Computed values

the reaction Si2H6* → 2 SiH3* on Co/Si-terminated CoSi(100) precovered with 13.7 Si per nm², 1.17 nm² cell
functional: rev-vdW-DF2
remark: this method missed its lab check on clean surfaces' barriers
activation barrier from the adsorbed reactant: 0.95 eV
reverse activation barrier from the separately adsorbed products: 2.21 eV
energy of the transition state relative to the gas-phase reactant: 0.54 eV

CH₂NH₂* → CHNH₂* + H* on Si/Ti-terminated Ti₅Si₃(0001)
functional: optB88-vdW//rev-vdW-DF2
remark: the same calculation in rev-vdW-DF2 missed its lab check; the program warned about an electronic state; the barrier may be too low, as DFT didn't follow the whole path
activation barrier from the adsorbed reactant: 0.99 eV

RhCl(PF₃)₂(ads) → Rh(PF₃)₂(ads) + Cl(ads) on Rh(111) at a CO precoverage of 7.6 nm⁻², surface cell area 1.57 nm²
functional: RPBE//rev-vdW-DF2
activation barrier from the adsorbed reactant: 0.19 eV
energy of the transition state relative to the gas-phase reactant: 0.29 eV
energy of the transition state less that on the clean surface, both relative to the gas: 1.90 eV

AlH–N(CH₃)₂ bond cleavage in adsorbed AlH(N(CH₃)₂), leaving AlH* and N(CH₃)₂*, on the Al/Ru-terminated (110) surface of RuAl
functional: rev-vdW-DF2
remark: this method missed its lab check
activation barrier from the adsorbed reactant: 0.99 eV

the reaction Si3H8* → SiH3SiH2SiH2* + H* on Si-terminated tetragonal MoSi2(112) precovered with 2.4 (CH3)3CN per nm², 1.65 nm² cell
functional: r2SCAN+rVV10//rev-vdW-DF2
remark: the same calculation in rev-vdW-DF2 missed its lab check on clean surfaces' barriers
activation barrier from the adsorbed reactant: 0.90 eV
reverse activation barrier from the separately adsorbed products: 1.88 eV
energy of the transition state relative to the gas-phase reactant: 0.51 eV

surface step SiH₃CH₃* → CH₃* + SiH₃* on Si-terminated tetragonal WSi₂(112) with a preadsorbed Cl coverage of 8.0 nm⁻², surface cell area 1.24 nm²
functional: RPBE//rev-vdW-DF2
remark: the surface itself rearranges; the layer rearranges into a lower form than its reference; the layer has a lower arrangement that the search missed; counts from the reactant's rearranged layer; the top may be too high, as its layer is in a higher form than the reactant's; may include a further rebuilding of the surface; only an estimate, as no saddle converged; the reactant is unbound in this method, so this means little
activation barrier from the adsorbed reactant: 4.24 eV

reaction CH₃CH₂I* → CH₂CH₂I* + H* on Ir(111) precovered with 1.9 hfac per nm², 1.61 nm² cell, hfac: hexafluoroacetylacetonate
functional: r2SCAN+rVV10//rev-vdW-DF2
remark: the same calculation in rev-vdW-DF2 missed its lab check on clean surfaces' barriers
activation barrier from the adsorbed reactant: 0.83 eV
reverse activation barrier from the separately adsorbed products: 0.83 eV

CH₃CH₂CH₂* → CH₃CHCH₂* + H* on Hf/N-terminated HfN(100)
functional: r2SCAN+rVV10//rev-vdW-DF2
remark: the same calculation in rev-vdW-DF2 missed its lab check
activation barrier from the adsorbed reactant: 1.09 eV